Calculated properties

ScPdSi [Pnma] / DFT (r2SCAN) / volume-normalized absorption cross section of a small nanosphere in water (400–700 nm) 17 μm²/μm³ / volume-normalized absorption cross section of a small nanosphere in water (700–1350 nm) 6.1 μm²/μm³
SrAu2GeS4 [I222] / r²SCAN+rVV10 / convex hull distance ΔE_hull 25 meV per atom / cohesive energy E_c 4.04 eV atom⁻¹ / D_calc 6.00 g/cm3 / spin-orbit-corrected formation energy per atom -0.785 eV atom⁻¹
Tm2NiAs2 [P63/mmc] / DFT (r2SCAN) / 5d-projected local density of states at the Fermi level per eV per thulium atom 0.31 / 3d-projected local density of states at the Fermi level per eV per nickel atom 0.22 / 4s-projected local density of states at the Fermi level per eV per arsenic atom 0.001 / 4p-projected local density of states at the Fermi level per eV per arsenic atom 0.065
YSc₄ [I4/mmm] / DFT (r2SCAN) / CIELAB lightness L* 74 / CIELAB a* 2 / CIELAB b* (+ yellow, − blue) 4 / CIELAB chroma C* 4
AgAuBi₆ [R3̄] / r²SCAN+rVV10 / n(Ag 4d) per atom summed over filled states 9.8 / normalized first moment of the occupied Ag 4d projected density of states about E_F -5.32 eV / n(Au 5d) per atom summed over filled states 9.6 / normalized first moment of the occupied Au 5d projected density of states about E_F -5.05 eV / n(Bi 6s) per atom summed over filled states 1.9 / normalized first moment of the occupied Bi 6s projected density of states about E_F -10.98 eV
Cs2PaOBr5 [I4mm] / r²SCAN+rVV10 / in-plane (ab) hole effective mass 2.7 m_0 / m*_h,∥c 1.5 m_0
Y₅RhAu₄ [P4/mmm] / DFT (r2SCAN) / cell volume per atom 22.4 Å³ per atom
AgSeF₅ [Cc] / r²SCAN shifted to the HSE06 gap / n (λ = 589 nm, E at 30° to c) 1.56 / refractive index along the b axis at 589 nm 1.71 / n(589 nm) at 45° from the a axis 1.71